First-principles data

A Zn atom (neighbours O at 1.87, 1.92, 2.11 and 2.17 Å; nearest metal Zn at 3.07 Å; 2.75 Å from the defect) at interstitial H (charge +1; as a hydroxyl; nearest metals Zn at 2.3 Å, Zn at 2.4 Å, Zn at 2.8 Å, Zn at 2.8 Å and Zn at 2.8 Å) in amorphous indium-zinc oxide (1:5 In:Zn) was studied in r2SCAN ΔSCF (remark: not checked against measurements; a learned potential made the glass; without the cell's charged background, about 0.2 eV higher per unit of positive charge), where its core-level Zn 2p binding-energy shift (relative to its element's mean in the defect-free film) equals 0.47 eV.
Within r2SCAN ΔSCF, a Zn atom (neighbours O at 1.91, 2.04 and 2.16 Å; H at 1.65 Å; nearest metal Zn at 2.76 Å; 1.65 Å from the defect) at an O vacancy with one H 2.1 Å away (charge -1; as H on metal; the missing O was bonded to 1 Ga and 2 Zn; the metals nearest to the vacant site are Ga at 1.5 Å, Zn at 1.6 Å, Zn at 1.9 Å, Ga at 3.3 Å and Zn at 3.4 Å) in amorphous In-Ga-Zn oxide (In:Ga:Zn = 1:1:4) (remark: not checked against measurements; a learned potential made the glass; it may ionize in a larger cell; metals trap two of the electrons, and in HSE06 such forms are almost never as stable as charge +1; without the cell's charged background, about 0.2 eV higher per unit of positive charge) is found to have a core-level Zn 2p binding-energy shift (relative to its element's mean in the defect-free film) of 0.06 eV.
Within r2SCAN ΔSCF, a Zn atom (neighbours O at 1.87, 1.93 and 2.15 Å; H at 1.54 Å; nearest metal Zn at 2.83 Å; 1.54 Å from the defect) at an O vacancy with one H 3.6 Å away (charge -1; as H on metal; the missing O was bonded to 1 In and 3 Zn; the metals nearest to the vacant site are In at 2.0 Å, Zn at 2.1 Å, In at 2.4 Å, In at 2.6 Å and Zn at 3.1 Å) in amorphous indium-zinc oxide (1:1 In:Zn) (remark: not checked against measurements; a learned potential made the glass; it may ionize in a larger cell; metals trap two of the electrons, and in HSE06 such forms are almost never as stable as charge +1; without the cell's charged background, about 0.2 eV higher per unit of positive charge) is found to have a core-level Zn 2p binding-energy shift (relative to its element's mean in the defect-free film) of 0.17 eV.
A Zn atom (neighbours O at 1.91, 1.98, 2.02 and 2.10 Å; nearest metal In at 2.91 Å; 2.51 Å from the defect) at an O vacancy (charge +2; the missing O was bonded to 1 In and 3 Zn; nearest metals Zn at 2.5 Å, In at 2.8 Å, Zn at 2.9 Å, Zn at 3.0 Å and Zn at 3.1 Å) in amorphous indium-zinc oxide (1:2 In:Zn) was studied in HSE06 ΔSCF on r2SCAN geometries (remark: not checked against measurements; a learned potential made the glass; without the cell's charged background, about 0.2 eV higher per unit of positive charge), where its core-level Zn 2p binding-energy shift (relative to its element's mean in the defect-free film) equals 0.72 eV.
A Zn atom (with a share of the trapped electrons; neighbours O at 1.94, 2.08 and 2.15 Å; nearest metal Zn at 2.46 Å; 4.96 Å from the defect) at interstitial H (charge -1; as a hydroxyl; nearest metals Zn at 2.4 Å, Zn at 2.4 Å, Zn at 2.7 Å, Zn at 2.9 Å and Ga at 3.3 Å) in amorphous Ga-Zn oxide (Ga:Zn = 1:2) was studied in r2SCAN ΔSCF (remark: not checked against measurements; a learned potential made the glass; metals trap two of the electrons, and in HSE06 such forms are almost never as stable as charge +1; includes a lasting rearrangement of the glass; without the cell's charged background, about 0.2 eV higher per unit of positive charge), where its core-level Zn 2p binding-energy shift (relative to its element's mean in the defect-free film) equals 0.10 eV.
Within HSE06 ΔSCF on r2SCAN geometries, a Zn atom (with a share of the trapped electrons; neighbours O at 1.99, 2.05 and 2.11 Å; nearest metal Ga at 2.41 Å; 4.47 Å from the defect) at an O vacancy holding one H (charge -1; as H on metal; the missing O was bonded to 1 Ga and 3 Zn; nearest metals Ga at 1.8 Å, Zn at 2.0 Å, Zn at 2.0 Å, Zn at 2.6 Å and In at 3.3 Å) in amorphous 1:3:6 indium-gallium-zinc oxide (remark: not checked against measurements; a learned potential made the glass; it may ionize in a larger cell; metals trap two of the electrons, and in HSE06 such forms are almost never as stable as charge +1; without the cell's charged background, about 0.2 eV higher per unit of positive charge) is found to have a core-level Zn 2p binding-energy shift (relative to its element's mean in the defect-free film) of -0.35 eV.
Within r2SCAN ΔSCF, a Zn atom (neighbours O at 1.99, 2.06 and 2.07 Å; H at 1.64 Å; nearest metal In at 2.90 Å; 1.64 Å from the defect) at an O vacancy with one H 2.7 Å away (charge -1; as H on metal; the missing O was bonded to 1 In, 1 Ga and 1 Zn; the metals nearest to the vacant site are Ga at 1.6 Å, Zn at 1.7 Å, In at 2.3 Å, Zn at 3.2 Å and Zn at 3.7 Å) in amorphous 5:1:6 indium-gallium-zinc oxide (remark: not checked against measurements; a learned potential made the glass; it may ionize in a larger cell; metals trap two of the electrons, and in HSE06 such forms are almost never as stable as charge +1; without the cell's charged background, about 0.2 eV higher per unit of positive charge) is found to have a core-level Zn 2p binding-energy shift (relative to its element's mean in the defect-free film) of -0.16 eV.
Within LAK ΔSCF on r2SCAN geometries, a Zn atom (neighbours O at 1.89, 1.97, 1.98 and 2.00 Å; nearest metal Zn at 2.66 Å) in amorphous In-Ga-Zn oxide (In:Ga:Zn = 1:2:1) (defect-free, quenched sample 7) (remark: not checked against measurements; a learned potential made the glass) is found to have a core-level Zn 2p binding-energy shift (relative to its element's mean in the defect-free film) of 0.15 eV.
Within HSE06 ΔSCF on r2SCAN geometries, a Zn atom (neighbours O at 1.93, 1.98, 2.23 and 2.36 Å; H at 1.69 Å; nearest metal Zn at 2.74 Å; 1.69 Å from the defect) at interstitial H (charge -1; as H on metal; nearest metals Zn at 1.7 Å, Zn at 1.7 Å, Zn at 2.8 Å, Zn at 3.1 Å and Ga at 3.2 Å) in amorphous gallium-zinc oxide (1:1 Ga:Zn) (remark: not checked against measurements; a learned potential made the glass; usually not the lowest form at this charge; without the cell's charged background, about 0.2 eV higher per unit of positive charge) is found to have a core-level Zn 2p binding-energy shift (relative to its element's mean in the defect-free film) of -0.02 eV.
A Zn atom (neighbours O at 2.02, 2.07, 2.09, 2.09 and 2.31 Å; nearest metal Zn at 2.79 Å) in amorphous 1:1:2 indium-gallium-zinc oxide (defect-free, quenched sample 8) was studied in HSE06 ΔSCF on r2SCAN geometries (remark: not checked against measurements; a learned potential made the glass), where its core-level Zn 2p binding-energy shift (relative to its element's mean in the defect-free film) equals 0.16 eV.
Within HSE06 ΔSCF on r2SCAN geometries, a Zn atom (neighbours O at 1.94 and 2.01 Å; H at 1.61 Å; nearest metal Ga at 2.76 Å; 1.61 Å from the defect) at an O vacancy with one H 2.2 Å away (charge -1; as H on metal; the missing O was bonded to 1 Ga and 2 Zn; the metals nearest to the vacant site are Zn at 1.6 Å, Ga at 1.7 Å, Zn at 1.7 Å, Zn at 2.7 Å and Zn at 3.3 Å) in amorphous form of InGaZnO4 (remark: not checked against measurements; a learned potential made the glass; it may ionize in a larger cell; metals trap two of the electrons, and in HSE06 such forms are almost never as stable as charge +1; without the cell's charged background, about 0.2 eV higher per unit of positive charge) is found to have a core-level Zn 2p binding-energy shift (relative to its element's mean in the defect-free film) of -0.08 eV.
A Zn atom (neighbours O at 1.86, 1.91, 2.01 and 2.17 Å; nearest metal In at 3.10 Å; 3.87 Å from the defect) at interstitial H (charge +1; as a hydroxyl; nearest metals Ga at 2.7 Å, Ga at 2.7 Å, In at 2.8 Å, In at 2.8 Å and In at 3.0 Å) in amorphous 4:1:1 indium-gallium-zinc oxide was studied in LAK ΔSCF on r2SCAN geometries (remark: not checked against measurements; a learned potential made the glass; without the cell's charged background, about 0.2 eV higher per unit of positive charge), where its core-level Zn 2p binding-energy shift (relative to its element's mean in the defect-free film) equals -0.55 eV.
Within HSE06 ΔSCF on r2SCAN geometries, a Zn atom (neighbours O at 1.90, 1.97, 2.10 and 2.16 Å; nearest metal Zn at 2.74 Å; 2.33 Å from the defect) at an O vacancy (charge +2; the missing O was bonded to 2 In and 1 Zn; nearest metals Zn at 2.3 Å, In at 2.5 Å, In at 2.9 Å, Zn at 3.2 Å and In at 3.2 Å) in amorphous indium-zinc oxide (5:1 In:Zn) (remark: not checked against measurements; a learned potential made the glass; without the cell's charged background, about 0.2 eV higher per unit of positive charge) is found to have a core-level Zn 2p binding-energy shift (relative to its element's mean in the defect-free film) of 0.93 eV.
Within r2SCAN ΔSCF, a Sc atom occupying a Zn lattice site in zinc-blende ZnSe (F-43m) (charge +1, atom: Zn with 4 Se at 2.43 to 2.50 Å, 4.1 Å from the defect) (remark: such values missed their lab check, which had only other elements) is found to have a core-level Zn 2p binding-energy shift (relative to the perfect crystal) of 0.38 eV, an initial-state part of the Zn 2p shift (relative to the perfect crystal) of 0.40 eV and a final-state (screening) part of the Zn 2p shift (relative to the perfect crystal) of -0.02 eV.
A Zn atom (neighbours O at 1.92, 1.96 and 2.05 Å; H at 1.83 Å; nearest metal Ga at 2.61 Å; 1.83 Å from the defect) at an O vacancy holding one H (charge -1; as H on metal; the missing O was bonded to 1 In, 1 Ga and 2 Zn; nearest metals Zn at 1.9 Å, Zn at 2.0 Å, Ga at 2.2 Å, In at 2.2 Å and Ga at 3.4 Å) in amorphous In-Ga-Zn oxide (In:Ga:Zn = 1:4:1) was studied in LAK ΔSCF on r2SCAN geometries (remark: not checked against measurements; a learned potential made the glass; metals trap two of the electrons, and in HSE06 such forms are almost never as stable as charge +1; includes a lasting rearrangement of the glass; without the cell's charged background, about 0.2 eV higher per unit of positive charge), where its core-level Zn 2p binding-energy shift (relative to its element's mean in the defect-free film) equals 0.23 eV.
A Zn atom (neighbours O at 1.96, 1.99, 2.04 and 2.43 Å; H at 1.60 Å; nearest metal Ga at 2.91 Å; 1.6 Å from the defect) at an O vacancy holding one H (charge -1; as H on metal; the missing O was bonded to 2 In and 2 Zn; nearest metals Zn at 1.7 Å, Zn at 1.9 Å, In at 2.4 Å, Zn at 2.5 Å and Ga at 3.2 Å) in amorphous In-Ga-Zn oxide (In:Ga:Zn = 3:1:1) was studied in LAK ΔSCF on r2SCAN geometries (remark: not checked against measurements; a learned potential made the glass; it may ionize in a larger cell; metals trap two of the electrons, and in HSE06 such forms are almost never as stable as charge +1; includes a lasting rearrangement of the glass; without the cell's charged background, about 0.2 eV higher per unit of positive charge), where its core-level Zn 2p binding-energy shift (relative to its element's mean in the defect-free film) equals -0.04 eV.
An added Zn atom (bonded to 4 O at 1.92 to 2.11 Å; 2.1 Å into the amorphous Al2O3 from the interface) at Zn on Al's site (charge -1; 2.1 Å into the amorphous Al2O3 from the interface) in a stack of all-amorphous Al2O3-on-InGaZn4O7 stack was studied in HSE06 ΔSCF (remark: atoms' shifts narrowly missed their lab check; one small model of the interface; includes this model's interface dipole), where its core-level Zn 2p binding-energy shift (relative to the mean line inside the amorphous InGaZn4O7 without the defect) equals -0.32 eV.
Within LAK ΔSCF on r2SCAN geometries, a Zn atom (neighbours O at 1.94, 1.97, 2.01 and 2.03 Å; nearest metal Zn at 2.81 Å) in amorphous gallium-zinc oxide (1:5 Ga:Zn) (defect-free, quenched sample 5) (remark: not checked against measurements; a learned potential made the glass) is found to have a core-level Zn 2p binding-energy shift (relative to its element's mean in the defect-free film) of 0.15 eV.
Within LAK ΔSCF on r2SCAN geometries, a Zn atom (with a share of the trapped electrons; neighbours O at 2.04, 2.05 and 2.29 Å; nearest metal Ga at 2.54 Å; 1.56 Å from the defect) at an O vacancy with one H 2.5 Å away (charge -1; as H on metal; the missing O was bonded to 2 Ga and 1 Zn; the metals nearest to the vacant site are Ga at 1.4 Å, Zn at 1.6 Å, Ga at 2.9 Å, Ga at 3.4 Å and Zn at 3.4 Å) in amorphous 2:3:1 indium-gallium-zinc oxide (remark: not checked against measurements; a learned potential made the glass; metals trap two of the electrons, and in HSE06 such forms are almost never as stable as charge +1; without the cell's charged background, about 0.2 eV higher per unit of positive charge) is found to have a core-level Zn 2p binding-energy shift (relative to its element's mean in the defect-free film) of 0.05 eV.